DFT results

When Sc5O2N3 (#12) is calculated with r2SCAN, the bulk modulus B_0 is 204 GPa.
When the (010) surface of Li3Ga7N8 (#26) is calculated with r2SCAN (remark: may be polar), the surface energy γ is 1.6 J/m².
We ran r2SCAN on the (001) surface of AcCo2Si2 (#62) (spin-restricted) and found that its E_vac − E_F is 2.5 eV.
We ran r2SCAN on the (201) surface of Zn2Ti3O8 (#14) and found that its surface energy γ is 1.0 J/m².
We ran r2SCAN on the (116) surface of V3Re4Al (#139) and found that its surface energy γ is 3.3 J/m².
We ran r2SCAN on Y3BO6 (Cmc21) and found that its bulk modulus B_0 is 148 GPa.
We ran r2SCAN on Na2CaOs4P4 (#139) and found that its calculated density is 8.47 g/cm³, its energy above the lowest-energy combination of other phases is 16 meV/atom, its cohesive energy per atom is 5.13 eV/atom and its density of states at the Fermi level is 0.41 per eV per atom.
When AgCu2TaTe2S2 (P222) is calculated with r2SCAN, the volume per atom is 26 Å3/atom.
We ran r2SCAN on the (0001) surface of Pb2TeO6 (#149) and found that its VBM depth below vacuum is 6.0 eV.
We ran r2SCAN+rVV10 on MgIn2SnAs4 (#121) and found that its shear modulus is 26 GPa and its Young's modulus of elasticity is 69 GPa.
When lead manganite (#148) is calculated with r2SCAN, the E_f is -1.8 eV/atom.
When the (001) surface of Ti2O3(HF)(OH)F·2H2O (#2) is calculated with r2SCAN+rVV10, the ionisation potential from a semi-local functional is 8.49 eV and the electron affinity (semilocal DFT) is 5.33 eV.